DFT results

- La2CuO4 [Cmce], +1.5% uniaxial strain along [010]: PBEsol+DMFT theoretical energy band gap 0.95 eV
- Y3HfO [Pm-3m, no. 221]: HSE06 theoretical energy band gap 0.00 eV